Calculated properties

Calculations on the Y-Ru-Sn compound Y2Ru2Sn (C2/c, no. 15) with DFT-r2SCAN yield a main component V_zz of the EFG tensor at Y of 6.73 ×10²¹ V/m², an Y quadrupolar asymmetry parameter η_Q of 0.81, a main component V_zz of the EFG tensor at Ru of 1.16 ×10²¹ V/m², a Ru quadrupolar asymmetry parameter η_Q of 0.95, a magnitude of e²qQ/h at the Ru site of 12.9 MHz and a position of the highest-frequency peak in the ruthenium NQR spectrum of 3.43 MHz.
Calculations on C3H9AlCl2OSi (P2_1/c, no. 14) with r2SCAN+rVV10 yield a main component V_zz of the EFG tensor at O of -6.35 ×10²¹ V/m², an O quadrupolar asymmetry parameter η_Q of 0.58, a magnitude of e²qQ/h at the O site of 3.93 MHz and a position of the highest-frequency peak in the oxygen NQR spectrum of 1.11 MHz.